RPBE//r2SCAN+rVV10 gives the reaction Al* + 3 F* + 3 HNMe2(g) → Al vacancy + Al(NMe2)3(g) + 3 HF(g) at a top Al atom (originally bonded to 5 F) on AlF$_3$ (amorphous) (1.39 nm² cell) (remark: r2SCAN+rVV10 missed its lab check on which materials etch; one site of one small amorphous model) an overall reaction energy, normalized per atom removed of 5.82 eV. r2SCAN+rVV10 gives the reaction Ni* + 2 Cl* + 2 PMe3(g) → Ni vacancy + NiCl2(PMe3)2(g) at a top Ni atom (originally bonded to 5 Cl) on NiCl$_2$(10$\bar{1}$4) (1.44 nm² cell) (remark: not checked against measurements; another spin state is close in energy) an overall reaction energy, normalized per atom removed of 0.04 eV. ωB97M-V//r2SCAN+rVV10 predicts that the reaction Hf* + 4 F* + CH3OH(g) → Hf vacancy + HfF3(OCH3)(g) + HF(g) at a top Hf atom (originally bonded to 6 F) on HfF$_4$ (amorphous) (1.39 nm² cell) (remark: r2SCAN+rVV10 missed its lab check on which materials etch; one site of one small amorphous model) has an overall reaction energy, normalized per atom removed of 3.39 eV. rev-vdW-DF2//r2SCAN+rVV10 gives the reaction Hf* + 4 Cl* + CH3CN(g) → Hf vacancy + HfCl4(CH3CN)(g) at a top Hf atom (originally bonded to 4 O and 3 Cl) on chlorine-terminated m-HfO$_2$($\bar{1}$11) with a Cl surface density of 9.2 nm⁻² (1.31 nm² cell) (remark: not checked against measurements; includes the strain of a crowded layer; may include a rearrangement of the surface) an overall reaction energy, normalized per atom removed of 0.12 eV.